DFT results

Task: estimate the r²SCAN result for the cubic ZnY₃N (210) surface in #221 (terminated by half a layer of YZn over Y₂N).
Answer: outward relaxation of surface Zn atoms relative to the slab center -0.53 Å and outward relaxation of surface Y atoms relative to the slab center -0.20 Å

Q: What does r²SCAN give for the tetragonal NiCa₂N₂ (001) surface in #139 (terminated by Ca over N)?
A: The outward relaxation of surface Ca atoms relative to the slab center is 0.00 Å.

Task: estimate the r2SCAN+rVV10 result for the orthorhombic ordered SnTe₀.₇₅Se₀.₂₅ (010) surface in #65 (terminated by half a layer of Sn₂Te₂ over Sn₂TeSe).
Answer: outward relaxation of surface Te atoms relative to the slab center -0.06 Å and outward relaxation of surface Sn atoms relative to the slab center -0.20 Å

Q: What does r²SCAN give for the monoclinic Ag₂SiS₃ (100) surface in #14 (terminated by Ag over S)?
A: The outward relaxation of surface Ag atoms relative to the slab center is -0.79 Å.

Q: What does r²SCAN give for the MnP-type tungsten phosphide (100) surface in #62 (terminated by P over W)?
A: The outward relaxation of surface P atoms relative to the slab center is -0.15 Å.

Q: What does r²SCAN give for the monoclinic La₂Ca₃Si₄ (11-1) surface in #14 (terminated by half a layer of Ca over La)?
A: The outward relaxation of surface Ca atoms relative to the slab center is -0.16 Å.

Q: What does r2SCAN+rVV10 give for the (001) surface of Y4InS2 in Cmcm (ending in half a plane of YIn over Y)?
A: The outward relaxation of surface Y atoms relative to the slab center is -0.05 Å and the outward relaxation of surface In atoms relative to the slab center is -0.31 Å.

Q: What does r²SCAN give for the rhombohedral rhodium trifluoride (10-11) surface in #167 (terminated by half a layer of Rh over F)?
A: The outward relaxation of surface Rh atoms relative to the slab center is -0.35 Å.

Task: estimate the r²SCAN result for the cubic PtCo₅S₈ (110) surface in #216 (terminated by half a layer of S over half a layer of Co, half a layer of S and Co₃PtS₄).
Answer: outward relaxation of surface S atoms relative to the slab center -0.09 Å

Q: What does r²SCAN give for the tetragonal Mo₄ThK₄O₁₆ (001) surface in #88 (terminated by 2 O over 2 O and 4 O)?
A: The outward relaxation of surface O atoms relative to the slab center is -0.01 Å.

Q: What does r²SCAN give for the tetragonal GaZn₂AgO₄ (101) surface in #121 (terminated by half a layer of Ag over O)?
A: The outward relaxation of surface Ag atoms relative to the slab center is -0.34 Å.

Q: What does r²SCAN give for the (100) surface of Ta3B2 in P4/mbm (ending in Ta over B)?
A: The outward relaxation of surface Ta atoms relative to the slab center is -0.17 Å.

Q: What does r²SCAN give for the monoclinic AgAlS₂O₈ (001) surface in #12 (terminated by half a layer of Ag over O)?
A: The outward relaxation of surface Ag atoms relative to the slab center is -0.25 Å.

Task: estimate the r²SCAN result for the cubic IrMnTiGe (110) surface in #216 (terminated by IrMnTiGe over IrMnTiGe).
Answer: outward relaxation of surface Ti atoms relative to the slab center 0.03 Å, outward relaxation of surface Mn atoms relative to the slab center -0.13 Å, outward relaxation of surface Ir atoms relative to the slab center -0.10 Å and outward relaxation of surface Ge atoms relative to the slab center 0.13 Å

Q: What does r²SCAN give for the orthorhombic BeMgO₂ (100) surface in #33 (terminated by MgO over Be)?
A: The outward relaxation of surface Mg atoms relative to the slab center is -0.04 Å and the outward relaxation of surface O atoms relative to the slab center is -0.08 Å.

Q: What does r²SCAN give for the tetragonal CmSi₂ (001) surface in #141 (terminated by Si over Cm)?
A: The outward relaxation of surface Si atoms relative to the slab center is -0.12 Å.